formula & system & theory & remark & log10 of the forward rate constant in s⁻¹ (200 °C) & log10 of the forward rate constant in s⁻¹ (300 °C) & log10 of the forward rate constant in s⁻¹ (400 °C) & log10 of the backward rate constant in s⁻¹ (300 °C, per site at unit coverages) \\
\hline
reaction Ru(Me-amd)2* → Ru(Me-amd)* + Me-amd* on Ru(0001) & Me-amd: N,N'-dimethylacetamidinate & harmonic transition-state theory on optB88-vdW//rev-vdW-DF2 & the same calculation in rev-vdW-DF2 missed its lab check on barriers & 10.0 & 11.3 & 12.2 & 9.5 \\